Compound  Case  Method  Remark  Log10 of the net rate per site in s⁻¹, ignoring competing reactions (150 °C)  Log10 of the net rate per site in s⁻¹, ignoring competing reactions (250 °C)  Log10 of the net rate per site in s⁻¹, ignoring competing reactions (350 °C)  Log10 of the net rate per site in s⁻¹, ignoring competing reactions (450 °C)
a-SiO2 (OH coverage 4.1 nm⁻²) after O-H(surf) + Ru(PhEt)(Et-chd)(g) → O-Ru(PhEt)(Et-chd·H)(surf)  reaction Ru(PhEt)(Et-chd·H)* + H2 → RuH(PhEt)(Et-chd·H)* + H* (with that H on an atom that held the fragment), 10 Pa gas pressure, 1.45 nm² cell  transition-state theory on HSE06-D3(BJ)//r²SCAN+rVV10  not checked against measurements; a by-product's leaving isn't counted; a lower path may exist; a product has no bond to the surface, and might desorb; one patch of a glass that a learned potential made; other bonds change too; the precursor's own reaction is doubtful; the product can fall back, so it assumes a further step that takes 1 s; the saddle may be that of another motion; the slab has a lower form; with estimated vibrations  -4.1  -5.1  -5.9  -6.5